We ran PBE0-D3(BJ)//ωB97X-D3(BJ) on the gas-phase dissociative electron attachment e⁻ + BCl2(PH3) → BCl(PH3) + Cl⁻ (remark: not checked against measurements; a ground state's spin is unsure; a ligand is only loosely held, with no true bond) and found that its thermochemical onset at 0 K is 1.17 eV.
When Ta at the coincidence interface of Ru(0001) with Al-terminated α-Al2O3(0001) (1 solute per 0.76 nm², 3:1 surface unit cell match, twist angle 30°, Al$_2$O$_3$ strain -1.6% and -1.6%) is calculated with RPBE (remark: the same calculation in r2SCAN missed its lab check; an idealized interface, with no sites tried inside the Al2O3; the cell's two interfaces act on each other across the thin layer; a lower structure may exist; a lower, rearranged form isn't counted), the ΔW$_{sep}$ per solute atom (Rice-Wang), solute on the Ru fracture surface, negative for embrittlement is 0.02 eV.
When the gas-phase reaction Ni(CO)3(PF3) → Ni(CO)3 + PF3 is calculated with CCSD(T)//PBE0-D3(BJ) (remark: the program warned about an electronic state), the bond dissociation energy at 298 K (as an enthalpy) is 126.8 kJ mol⁻¹.
We ran LAK on r2SCAN geometries on an O atom (bonded to 2 Ga and 2 Zn; to 2 Ga and 1 Zn without the defect; 2.90 Å from the defect) at an O vacancy (charge +2; the missing O was bonded to 1 In, 1 Ga and 1 Zn; nearest metals In at 1.8 Å, Zn at 2.1 Å, Ga at 2.5 Å, Zn at 2.8 Å and Zn at 3.1 Å) in a-InGaZnO$_4$ (low density, 5.24 g/cc) (remark: such values missed their lab check; a learned potential made the glass; includes a lasting rearrangement of the glass) and found that its ¹⁷O quadrupole coupling C_Q (eQV_zz/h) is -2.54 MHz.